{"compound": "amorphous ternary oxide containing indium and gallium in a mole ratio of 2 to 1", "system": "O atom (bonded to 3 In and 1 Ga; 3.93 Å from the defect) at an O vacancy (charge 0; the missing O was bonded to 4 In; nearest metals In at 1.7 Å, In at 1.9 Å, In at 2.3 Å, In at 2.4 Å and Ga at 3.5 Å)", "method": "HSE06 on r2SCAN geometries", "remark": "such values missed their lab check; a learned potential made the glass; it may ionize in a larger cell", "NQCC C_Q for ¹⁷O [MHz]": -2.48}
{"compound": "a-InGaZnO (In:Ga:Zn = 4:1:1)", "system": "O atom (bonded to 3 In; 3.49 Å from the defect) at interstitial H (charge +1; as a hydroxyl; nearest metals In at 2.6 Å, In at 2.7 Å, In at 2.7 Å, In at 3.0 Å and In at 3.1 Å)", "method": "HSE06 on r2SCAN geometries", "remark": "such values missed their lab check; a learned potential made the glass", "NQCC C_Q for ¹⁷O [MHz]": 3.70}
{"compound": "amorphous ternary oxide containing indium and gallium in a mole ratio of 1 to 2", "system": "O atom (bonded to 3 Ga at 1.81 to 1.97 Å) (the lower in coupling of 2 such), defect-free, melt-quenched sample 4", "method": "LAK on r2SCAN geometries", "remark": "such values missed their lab check; a learned potential made the glass", "NQCC C_Q for ¹⁷O [MHz]": 4.99}
{"compound": "a-InGaZnO (In:Ga:Zn = 1:4:1)", "system": "O atom (bonded to 1 In, 2 Ga and 1 Zn; to 1 In and 2 Ga without the defect; 3.83 Å from the defect) at an O vacancy holding one H (charge -1; as H on metal; the missing O was bonded to 1 In and 2 Ga; nearest metals In at 1.7 Å, Ga at 1.9 Å, Ga at 1.9 Å, Ga at 3.2 Å and Ga at 3.6 Å)", "method": "HSE06 on r2SCAN geometries", "remark": "such values missed their lab check; a learned potential made the glass; metals trap two of the electrons, and in HSE06 such forms are almost never as stable as charge +1", "NQCC C_Q for ¹⁷O [MHz]": 4.39}